ordered W0.5Mo0.5S1.25Se0.75 [No. 6], +2.4% uniaxial deformation along [100] by HSE06@PBE => computed direct gap Eg,dir 1.769 eV